According to r2SCAN meta-GGA, the (11-1) surface of Pd5As (C2/m) (ending in half a plane of Pd over Pd) has a surface energy of 1.42 J/m2. According to r2SCAN meta-GGA, the La2Ni3(0 0 1) surface (Cmce, No. 64) (top layer a half-occupied layer of Ni, then La) has a surface energy of 1.18 J/m2. According to r2SCAN+rVV10, the Bi(0 0 1) surface (C2/m, No. 12) (top layer Bi, then Bi) has a surface energy of 0.38 J/m2. Experimentally, Bi (phase not stated) has a mean surface energy of 0.55 J/m² (523 K). At the r2SCAN meta-GGA level, the BaBiO3(1 0 0) surface (Pm-3m, No. 221) (top layer a half-occupied layer of BiO2, then BaO) shows a surface energy of 0.66 J/m2. At the r2SCAN meta-GGA level, the Hf4C3O(2 0 1) surface (Cmmm, No. 65) (top layer Hf4C3O, then Hf4C3O) shows a surface energy of 1.76 J/m2. According to r2SCAN meta-GGA, the hexagonal Sc3In(10-11) surface (P63/mmc, No. 194) (top layer 2 Sc, then ScIn) has a surface energy of 1.39 J/m2. According to r2SCAN+rVV10, the 1T-PtSe2(0001) surface (P-3m1, No. 164) (top layer Se, then Pt) has a surface energy of 0.20 J/m2. According to r2SCAN meta-GGA, the (001) surface of Fe5Ga (Cmmm) (ending in half a plane of Fe over Fe2Ga) has a surface energy of 2.34 J/m2. According to r2SCAN meta-GGA, the Y3Zr3CuTe2(10-10) surface (P-62m, No. 189) (top layer Y, then Te) has a surface energy of 0.93 J/m2. According to r2SCAN meta-GGA, the Rb2WO4(2 0 -1) surface (C2/m, No. 12) (top layer Rb, then O) has a surface energy of 0.22 J/m2. At the r2SCAN meta-GGA level, the Hf5Si3N(0001) surface (P63/mcm, No. 193) (top layer a half-occupied layer of Hf2N, then Hf3Si3) shows a surface energy of 2.21 J/m2. At the r2SCAN meta-GGA level, the RbNdW2O8(2 0 -1) surface (C2/c, No. 15) (top layer O (out of 3 O), then 2 O (out of 3 O), W, O, RbNd, O, W, 3 O, 3 O and W) shows a surface energy of 0.67 J/m2. According to r2SCAN+U, the Sr2Co(BO3)2(0 0 1) surface (C2/m, No. 12) (top layer Sr, then 2 O) has a surface energy of 0.59 J/m2. At the r2SCAN meta-GGA level, the YCo2RhSi2(1 1 0) surface (Imma, No. 74) (top layer a half-occupied layer of Rh, then Si) shows a surface energy of 2.37 J/m2. At the r2SCAN meta-GGA level, the (21-34) surface of Nb2O3 (R-3) (ending in Nb2O3 over Nb2O3) shows a surface energy of 1.39 J/m2. At the r2SCAN meta-GGA level, the (110) surface of TiTaC2 (P4/mmm) (ending in TiTaC2 over TiTaC2) shows a surface energy of 1.68 J/m2. At the r2SCAN meta-GGA level, the (110) surface of GeMoO4 (I41md) (ending in half a plane of O over half a plane of O and GeMo) shows a surface energy of 1.42 J/m2. According to r2SCAN meta-GGA, the GdMg3(1 1 0) surface (Fm-3m, No. 225) (top layer GdMg3, then GdMg3) has a surface energy of 0.90 J/m2. At the r2SCAN meta-GGA level, the MoP2(0 1 0) surface (Cmc21, No. 36) (top layer P, then Mo) shows a surface energy of 1.38 J/m2. According to r2SCAN meta-GGA, the SrAl2(0 1 1) surface (Imma, No. 74) (top layer Sr, then Al) has a surface energy of 0.65 J/m2. According to r2SCAN meta-GGA, the Sc2Ir5SiB2(1 1 0) surface (P4/mbm, No. 127) (top layer a half-occupied layer of Si, then ScIr2) has a surface energy of 2.18 J/m2. According to r2SCAN meta-GGA, the (11-20) surface of Ca4RuO6 (R-3c) (ending in Ca2O2 over Ca) has a surface energy of 0.99 J/m2. At the r2SCAN meta-GGA level, the YMn2Ge2(1 0 1) surface (I4/mmm, No. 139) (top layer Ge, then Mn) shows a surface energy of 1.40 J/m2. According to r2SCAN meta-GGA, the CuNbO3F(0 0 1) surface (P-1, No. 2) (top layer O, then F) has a surface energy of 0.93 J/m2. According to r2SCAN meta-GGA, the 211 MAX phase Nb2AlC(10-10) surface (top layer a half-occupied layer of C, then Nb2Al) has a surface energy of 2.70 J/m2. At the r2SCAN meta-GGA level, the Ca2Fe9O13(0 0 1) surface (C2/m, No. 12) (top layer a half-occupied layer of O, then Fe) shows a surface energy of 1.34 J/m2. According to r2SCAN meta-GGA, the 2H Cu3Al martensite(0 1 0) surface (top layer a half-occupied layer of Cu, then CuAl) has a surface energy of 1.72 J/m2. According to r2SCAN+U+rVV10, the (100) surface of MnC2O4·2H2O (C2/c) (ending in H over O) has a surface energy of 0.31 J/m2. According to r2SCAN meta-GGA, the Sc3GaC(1 1 0) surface (Pm-3m, No. 221) (top layer a half-occupied layer of Sc, then ScGaC) has a surface energy of 1.73 J/m2. According to r2SCAN meta-GGA, the LiGe(1 0 3) surface (I41/amd, No. 141) (top layer Li2Ge, then Ge and LiGe) has a surface energy of 0.68 J/m2. At the r2SCAN meta-GGA level, the Y6PtS5(1 3 1) surface (C2/m, No. 12) (top layer Y6PtS5, then Y6PtS5) shows a surface energy of 0.81 J/m2. According to r2SCAN+rVV10, the (101) surface of MgBeTe2 (I-42d) (ending in half a plane of Te over Be) has a surface energy of 0.78 J/m2.